[HSE06 on r2SCAN+rVV10 geometries] a free-standing (101) film of 8 cation layers cut from polar orthorhombic (Pca21) Hf0.5Zr0.5O2, polar axis c, Hf and Zr in alternate planes, with 1 × (O added as a peroxide) on each face per 37 Å² cell (remark: not checked against measurements; it may have no barrier to the lower form; only metastable): vacuum level at the polarization's positive face minus that at its negative face = -2.36 eV
[r2SCAN on r2SCAN+rVV10 geometries] a free-standing (111) film of 10 cation layers cut from polar orthorhombic (Pca21) ZrO2, polar axis c, bare (remark: not checked against measurements; it may have no barrier to the lower form; only metastable): vacuum level at the polarization's positive face minus that at its negative face = -3.30 eV